Within ωB97M-V/SMD//B3LYP-D4, the reaction in which aqueous H2O2 oxidizes the silicon–silicon bond of the Si(SiH3)(SnH3)(OH)-SiH3 cluster model for SiGeSn (explicit solvation by 3 extra waters, 1 molar etchant, oxidation in more than one elementary step) (remark: this method missed its lab check) is found to have a free energy of activation ΔG_act (25 °C, max. rise from reactants or any prior minimum) of 112.9 kJ mol⁻¹, a log10 of the pseudo-first-order Eyring rate constant per bond in s⁻¹ at 25 °C and 1 mol/L etchant of -7.0 and a base-10 logarithm of the second-order rate constant per bond in L/(mol·s) from the Eyring equation at 25 °C and infinite dilution of -7.0.
Within ωB97M-V/SMD//B3LYP-D4, In(OH)2(H2O)–NH2 + H3O⁺(aq) (In–N acid hydrolysis, InN cluster model) (explicit solvation by 3 extra waters, 1 molar etchant, hydrolytic mechanism) (remark: this method missed its lab check; the metal has fewer neighbors than in many solids, so may react far more easily than its film; the metal may hold too few waters; ωB97M-V's barriers on metals are below measured ones) is found to have a free energy of activation ΔG_act (25 °C, max. rise from reactants or any prior minimum) of 55.3 kJ mol⁻¹ and a log10 of the pseudo-first-order Eyring rate constant per bond in s⁻¹ at 25 °C and 1 mol/L etchant of 3.1.